| formula | symmetry | case | theory | remark | result |
|---|---|---|---|---|---|
| HfZrO4 | Pc, #7 | (0 1 0) surface, 15.1-Å-thick slab | r²SCAN | - | CBM depth below vacuum 3.42 eV |
| HfZrAuAg | P4mm | (110) surface, 4.9 Å film | r2SCAN+SOC | - | electronic DOS in a window of about ±0.2 eV centered on the Fermi energy 0.928 states/eV per atom |
| InBi | Cmce, #64 | Bi(In)^×, simulation box of 32 atoms | HSEsol | - | electronic DOS in a window of about ±0.4 eV centered on the Fermi energy 0.488 states/eV per atom |
| ZrNi4In | F-43m, #216 | - | mBEEF | - | electronic DOS in a window of about ±0.4 eV centered on the Fermi energy 0.789 states/eV per atom |
| NaCaTa2N4 | P2/m | - | LDA | doubtful: it includes the strain energy of another functional's geometry | energy relative to the composition-weighted average of CaTaN2 and NaTaN2 in their R-3m forms -8.007 meV atom⁻¹ |
| Hf4NbC5 | R-3m, #166 | P(C) (site 3 of 3), 1 out of 20 | r²SCAN | - | lattice parameter a 3.280 Å; c-axis length 40.19 Å; average distance from the dopant site to its 6 nearest neighbors 2.434 Å; ΔV/V (per-atom volumes) 2.155 % |
| Nb2CSe2 | P-3m1, #164 | - | LDA (VWN) | - | calculated band gap Eg 0.00 eV |
| MgLa2HfO6 | - | thin (11-20)-oriented layer, slab thickness of about 11 Å | SG4 | - | valence band maximum below the vacuum level 5.68 eV |
| In4S2SeTe3 | Imm2 | - | SOGGA | - | electronic DOS in a window of about ±0.4 eV centered on the Fermi energy 0.380 states/eV per atom |
| GaAlPSb | P-4m2, #115 | S(P) (next to 4 Al), 1 out of 8 | PBEsol | - | substitution energy 0.03 eV |
| rhombohedral Ni3Se2 | R32, #155 | (10-10) surface, 6.9-Å-thick slab | r2SCAN+rVV10 | - | γ_surf 1.17 J/m2 |
| Cd5SeTe4 | I-4m2, #119 | (1 0 0) surface, 6.8-Å-thick slab | r²SCAN | - | CBM depth below vacuum 3.83 eV |